Calculated properties

- CaMgGe2 in Pnma: PET-MAD, harmonic, on a structure that the potential relaxed and DFT didn't frequency of the softest zone-centre optic mode with a machine-learning interatomic potential (negative when imaginary) 43 cm^-1, highest Γ-point phonon frequency without LO-TO splitting (machine-learning potential) 294 cm^-1, lowest vibrational wavenumber among modes that double the unit cell (machine-learned force field, negative when imaginary) 30 cm^-1, largest imaginary phonon frequency from a machine-learning potential (given as negative, 0 if none) 0 cm^-1, highest phonon wavenumber calculated with a machine-learning force field 298 cm^-1, MLIP-predicted mean phonon wavenumber 163 cm^-1
- Al3OF7 in R3: r²SCAN density 3.42 g/cm3, E_coh 5.43 eV/atom
- NiCO3 in P6322: HSE06 theoretical band-gap energy 4.4 eV
- MnFe2TcO6 in R3: r2SCAN+U ΔEf -1.8 eV/atom
- Ti2VSiP5 in Pmn21: r2SCAN+rVV10 cell volume per atom 14 Å³ per atom
- BeB2O4 in Pmn21: HSE06 theoretical min. direct gap 9.73 eV
- LiTiHF6 in P1: r²SCAN cell volume per atom 12 Å³ per atom
- Al2W2O9 in P-1, spin-unpolarized: r2SCAN+rVV10 cell volume per atom 12 Å³ per atom
- Sc3O4 in C2/c: r²SCAN ΔEf -3.6 eV/atom
- Fe4S3 in P4/nmm: r2SCAN+rVV10 max. atomic moment 2.91 μ_B, saturation magnetisation μ_0M_s 0.00 T, modulus of the electron spin polarization P(EF) 0.00 %, energetic preference for ferromagnetism over the lowest-lying alternative ordering -194 meV per magnetic atom
- ZnRh2SnO6 in C2/m: r2SCAN+rVV10 cell volume per atom 11 Å³ per atom
- K3TmSb2 in Ia-3: r²SCAN cell volume per atom 39 Å³ per atom
- (1 1 4) Ba2Zn2Be2Mn2As2Te5 surface in I-4m2: r2SCAN+rVV10 γ_surf 0.9 J/m^2
- brownmillerite La2Co2O5: r2SCAN+U compression modulus 118 GPa
- ScCrTaO7 in Ima2: r2SCAN+rVV10 cell volume per atom 14 Å³ per atom
- Cu10In4Ga5AlS20 in I-4, carriers: electrons: HSE06 minimum vertical separation between the two lowest conduction bands near the CBM (HSE06, up to 5 eV) 1.25 eV